hexagonal Zn2Pr2I (P-6m2) by r2SCAN meta-GGA => E_form -0.76 eV/atom